{"formula": "Ag2BaS2(0001) covered by LaSn3(111)", "xc": "r2SCAN+rVV10", "remark": "this method failed a lab check: work of separation", "ideal work of separation [J/m2]": 0.98}
{"formula": "1L-BiOI/TiSe2", "xc": "r2SCAN+rVV10 with HSE06 band edges", "remark": "this method failed a lab check: a barrier's change between two contacts, against spectra", "Schottky barrier to the valence band [eV]": 1.422}